rev-vdW-DF2//r²SCAN+rVV10 run on clean Ru(0001), tricarbonyl(trimethylenemethane)ruthenium adsorbed on a full inhibitor layer of ethanol (bound by EtOH → C2H5O* + ½ H2; 5.7 per nm²), simulation cell cross-section 1.57 nm² (remark: not checked against measurements; it binds more strongly between the inhibitors) finished: molecular adsorption energy (negative if bound) = -0.37 eV
r²SCAN+rVV10 run on a-Al2O3 with a surface OH coverage of 7.2 per nm², tricarbonyl(trimethylenemethane)ruthenium adsorbed on a full inhibitor layer of (dimethylamino)trimethylsilane (bound by SiMe3(NMe2) + H* → SiC3H9* + C2H7N; 2.7 per nm²), simulation cell cross-section 1.11 nm² (remark: not checked against measurements; one patch of a glass that a learned potential made; the slab has a lower form) finished: molecular adsorption energy (negative if bound) = -0.67 eV
r²SCAN+rVV10 run on amorphous Si3N4 with 4.3 NH2 and 4.3 NH per nm², (2,4-dimethylpentadienyl)(ethylcyclopentadienyl)ruthenium adsorbed on a full inhibitor layer of butanal (bound by butanal → C4H8O*; 0.9 per nm²), 1.16 nm² cell (remark: not checked against measurements; crowded by its periodic images; one patch of a glass that a learned potential made; the slab has a lower form) finished: molecular adsorption energy (negative if bound) = -1.04 eV
optB88-vdW//r²SCAN+rVV10 run on bare Cu(111), RuO4 adsorbed on a full inhibitor layer of ethanol (bound by EtOH → C2H5O* + ½ H2; 4.7 per nm²), 1.48 nm² cell (remark: not checked against measurements; the inhibitors move aside, over an unknown barrier) finished: molecular adsorption energy (negative if bound) = -2.51 eV
rev-vdW-DF2//r²SCAN+rVV10 run on clean W(110), bis(cyclopentadienyl)dimethylhafnium adsorbed on a full inhibitor layer of butanethiol (bound by BuSH → C4H9* + S* + ½ H2; 2.7 per nm²), less one molecule per cell,, simulation cell cross-section 1.48 nm² (remark: not checked against measurements) finished: molecular adsorption energy (negative if bound) = -1.10 eV
r²SCAN+rVV10 run on amorphous SiO2 with 4.1 OH per nm², MoCl5 adsorbed on a full inhibitor layer of butylphosphonic acid (bound by BuPO3H2 + OH* → PC4H10O3* + H2O; 3.4 per nm²), less one molecule per cell,, 1.45 nm² cell (remark: not checked against measurements; one patch of a glass that a learned potential made; the slab has a lower form) finished: molecular adsorption energy (negative if bound) = -1.66 eV
HSE06-D3(BJ)//r²SCAN+rVV10 run on bare Si(100), with buckled dimers (p(2×2)), SiCl4 adsorbed, 1.18 nm² cell (remark: not checked against measurements) finished: molecular adsorption energy (negative if bound) = -0.63 eV
HSE06-D3(BJ)//r²SCAN+rVV10 run on a-HfO2 with a surface OH coverage of 6.7 per nm², (cyclopentadienyl)tris(dimethylamido)hafnium adsorbed on a full inhibitor layer of ethanol (bound by EtOH + OH* → C2H5O* + H2O; 5.9 per nm²), less one molecule per cell,, simulation cell cross-section 1.19 nm² (remark: not checked against measurements; one patch of a glass that a learned potential made) finished: molecular adsorption energy (negative if bound) = -1.01 eV
rev-vdW-DF2//r²SCAN+rVV10 run on clean Pt(111), HfCl4 adsorbed, simulation cell cross-section 1.07 nm² (remark: this method missed its lab check on desorption; its electronic state is in doubt) finished: molecular adsorption energy (negative if bound) = -1.49 eV
r²SCAN+rVV10 run on bare TiN(100), bis(ethylcyclopentadienyl)ruthenium adsorbed on a full inhibitor layer of aniline (bound by aniline → C6H6N* + ½ H2; 4.5 per nm²), less one molecule per cell,, 1.78 nm² cell (remark: not checked against measurements; its electronic state is in doubt) finished: molecular adsorption energy (negative if bound) = -0.85 eV
optB88-vdW//r²SCAN+rVV10 run on clean Mo(110), dicarbonyl(methylcyclopentadienyl)(nitrosyl)molybdenum adsorbed on a full inhibitor layer of bis(dimethylamino)dimethylsilane (bound by SiMe2(NMe2)2 → SiC6H17N2* + ½ H2; 2.0 per nm²), simulation cell cross-section 1.54 nm² (remark: not checked against measurements) finished: molecular adsorption energy (negative if bound) = -0.86 eV
optB88-vdW//r²SCAN+rVV10 run on a-TiO2 with a surface OH coverage of 4.1 per nm², MoCl5 adsorbed on a full inhibitor layer of butanethiol (bound by BuSH + OH* → C4H9S* + H2O; 2.7 per nm²), less one molecule per cell,, simulation cell cross-section 1.46 nm² (remark: not checked against measurements; one patch of a glass that a learned potential made) finished: molecular adsorption energy (negative if bound) = -1.82 eV